Task: estimate the hybrid DFT (HSE06) result for a neutral vacant As site (Vac_As) (site 2 of 3) in La8As5S3 in R-3m (32 atoms per supercell, pure elements as reference) (remark: doubtful: it includes the strain energy of another functional's geometry).
Answer: ΔEf 4.1 eV

Task: estimate the PBEsol+D3 result for Rb4SSe in R-3m (remark: doubtful).
Answer: hole effective mass mh* harmonically averaged over directions 3.004 m₀